First-principles data

orthorhombic MgZn2HgSe4 (Pmm2, No. 25) / PBE+D3(BJ) / calculated E_g^dir 0.966 eV
trigonal Ag4ClI3 (P3m1, No. 156) / PBE+D3(BJ) / E_form -0.39 eV per atom